DFT results

HSE gives the TiVO4(0 1 0) surface (P21/m, no. 11) (t_film = 7.3 Å) a computed band-gap energy of 2.40 eV.

HSE06+D3 gives Mo2SSe2Te (Cm, no. 8) a computed band-gap energy of 1.43 eV.

r²SCAN gives the Y5GeTe4(0 0 1) surface (I4/m, no. 87) (t_film = 9.0 Å) a computed band-gap energy of 0.00 eV.

v2-sregTM gives the SrMg2Pt(0 0 1) surface (Cmcm, no. 63) (t_film = 16.2 Å) a computed band-gap energy of 0.00 eV.

r²SCAN predicts that MgIrZn2 (I4/mmm, no. 139) has a computed band-gap energy of 0.00 eV.

HSE12 predicts that the RbLiSnCl6(11-20) surface (P312, no. 149) (t_film = 6.5 Å) has a computed band-gap energy of 4.85 eV.

HSE gives YZn2Ge2 (Cmcm) a computed band-gap energy of 0.00 eV.

rev-vdW-DF2 gives the (010) surface of SnGe4Te5 (Cm) (4.2 Å film) a computed band-gap energy of 0.42 eV.